## monoclinic Mn₃IrRhSe₈ (Cm), at 1 GPa
PBEsol+DMFT results
remark: not the ground state
largest long-lived d-shell local moment in the paramagnetic state: 4.224 Bohr magnetons
largest instantaneous d-shell magnetic moment: 4.294 Bohr magnetons

## tetragonal HfGeO₄ (I4̄m2)
LDA results
remark: doubtful: it includes the strain energy of another functional's geometry
ΔE_f: -2.9 eV/atom

## Ta4Ru5 (I4/mmm)
PBEsol results
electronic DOS in a window of about ±0.2 eV centered on the Fermi energy: 0.783 states/eV per atom

## ZrW2TaSi4 (C2/m)
PBEsol results
ΔE_f: -0.1 eV/atom

## BaGe7P12 (R-3), -1% biaxial strain in the (0001) plane
r²SCAN results
E(ε) − E(0): 1.924 meV atom⁻¹
average in-plane normal stress (+ tensile, − compressive): -1.351 GPa

## monoclinic Zr₂NiS₄ (Cm), -3% uniaxial strain along [010]
HSE06 results
theoretical E_g: 0.5 eV

## orthorhombic C₂Cl₄N₃P (Cmcm), -0.5% biaxial strain in the (001) plane
r²SCAN+D3(BJ) results
mean atomic volume: 19 Å3/atom

## hexagonal Nb₆FeBi₂ (P6̄2m), -1.5% biaxial strain in the (11-20) plane
MS-B86bl results
electronic DOS in a window of about ±0.2 eV centered on the Fermi energy: 0.725 states/eV per atom